First-principles data

At the GGA-PBEsol level, tetragonal Sr$_{2}$SbNbO$_{6}$ [I4/m] shows a mean electron mass of 0.47 m_e.
At the GGA-PBEsol level, rhombohedral SrPbO$_{2}$ [R$\bar{3}$m] (at 4 GPa) shows a bulk modulus of 118 GPa.
According to SCAN, tetragonal VGeSi [I4mm] has a density of states within about 0.2 eV of the Fermi level of 0.417 states/eV per atom and a mean Fermi velocity of 5.023 10⁵ m/s.
According to PBE+D3, MgZnO2 [R-3m] (+2.4% biaxial strain in the (0001) plane) (remark: doubtful; without LO-TO splitting) has a top optical phonon of 509 cm-1.
According to PET-MAD-S 1.6 (machine-learned potential), monoclinic GaAl$_{3}$AsSb$_{3}$ [Cm] has an elastic Debye temperature of 285.1 K.
According to GGA-PBEsol, Hg5S3Se2 [R3m] (+1% biaxial strain in the (0001) plane) has a strain normal to the (0001) plane of -0.902 %.
According to LDA, tetragonal MgN$_{2}$ [I4/mmm] has a volume of 10 Å³/atom.
At the GGA-PBE level, orthorhombic Al$_{3}$N$_{2}$P [Imm2] shows a density of 2.905 g/cm³, a mean distance to the nearest neighbour of 1.985 Å, a lattice constant a of 3.344 Å, a lattice constant b of 10.14 Å, a lattice constant c of 4.716 Å and a mean distance from the Al site to its first shell of neighbours of 1.948 Å.
At the PET-OMat-S (machine-learned potential) level, orthorhombic ordered NiSi$_{0.25}$Ge$_{0.75}$ [Pmn2$_{1}$] (under uniaxial strain of +3% in the [001] direction) shows an energy relative to the unstrained cell of 3.472 meV/atom and a uniaxial stress, positive in tension of 2.799 GPa.
According to GGA-PBE, h-BN [P6$_{3}$/mmc] has a mean electron mass of 0.52 m_e.
At the r²SCAN level, a sheet of CuF2 (+1.2% biaxial strain in its plane) shows a net moment of 0.3 μB/atom.
According to GGA-PBEsol, tetragonal NbTi$_{2}$MoN$_{4}$ [P4/mmm] (at 6 GPa) has a change in volume of -1.790 %.